First-principles data

| Formula | Symmetry | System | Method | Remark | Result |
|---|---|---|---|---|---|
| Dy3WO6(BO3) | P63 | - | r²SCAN | - | refractive index n$_{⊥}$ for polarisation normal to c 2.021; refractive index for polarisation parallel to the c-axis 2.049 |
| Hg2SnSe4 | I-4 | - | HSE06 with spin–orbit coupling | - | intrinsic Seebeck coefficient at 600 K -564 uV/K; intrinsic Seebeck coefficient at 900 K -375 uV/K |
| CePt3 | Pm-3m | - | r²SCAN | - | cell volume per atom 18 Å³ per atom |
| SrCuTaS4 | P21/m | holes | HSE06 with spin–orbit coupling | - | thermoelectric power (TEP) at 600 K with doping of 1e+18 per cubic centimetre 757 uV/K; thermoelectric power (TEP) at 600 K with doping of 1e+19 per cubic centimetre 559 uV/K; thermoelectric power (TEP) at 600 K with doping of 1e+20 per cubic centimetre 363 uV/K; thermoelectric power (TEP) at 600 K with doping of 1e+21 per cubic centimetre 181 uV/K |
| hexagonal Yb-Cd-Sn compound YbCdSn | #189 | - | r²SCAN | without LO-TO splitting | highest Γ-point phonon frequency 148 cm-1 |
| tetragonal gallium oxide (GaO) | #92 | - | r²SCAN | - | powder SHG coefficient 0.00 pm/V; maximum SHG coefficient d for parallel pump and harmonic polarizations 0.00 pm/V |
| delafossite CuAlO$_{2}$ | #166 | at a temperature of 300 K | r²SCAN | - | percentage ratio of third-order to harmonic forces under classical thermal sampling 14; four-phonon share of heat-carrying phonon scattering in per cent 9; percentage of lattice thermal conductivity from wave-like tunnelling 0.00 |
| rhombohedral La$_{8}$AsSe$_{3}$S$_{4}$ | #166 | - | r²SCAN | - | ρ(300 K) 37 micro-ohm cm |
| 1T-SnS$_{2}$ | - | electrons in the conduction band | HSE06 with spin–orbit coupling | - | thermoelectric power (TEP) at 600 K with doping of 1e+18 per cubic centimetre -655 uV/K; thermoelectric power (TEP) at 600 K with doping of 1e+19 per cubic centimetre -457 uV/K; thermoelectric power (TEP) at 600 K with doping of 1e+20 per cubic centimetre -263 uV/K; thermoelectric power (TEP) at 600 K with doping of 1e+21 per cubic centimetre -95 uV/K |
| rhombohedral cadmium aluminum bismuth telluride (CdAlBiTe) | #160 | positive charge carriers (holes) | HSE06 with spin–orbit coupling | - | peak thermoelectric power factor per relaxation time at room temperature 2.8 ×10¹⁰ W/(m K² s); peak thermoelectric power factor per relaxation time at 600 K 9.2 ×10¹⁰ W/(m K² s); peak thermoelectric power factor per relaxation time at 900 K 17 ×10¹⁰ W/(m K² s) |
| tetragonal Zr-Ga compound Zr$_{2}$Ga | #140 | - | r²SCAN | - | superconducting transition temperature for μ* = 0.10 2.7 K; superconducting transition temperature for μ* = 0.16 0.93 K |
| tetragonal calcium nickel nitride (Ca$_{2}$NiN$_{2}$) | #139 | at a temperature of 300 K | r²SCAN | - | frequency at 50% cumulative lattice thermal conductivity 111 cm-1; frequency at 90% cumulative lattice thermal conductivity 218 cm-1 |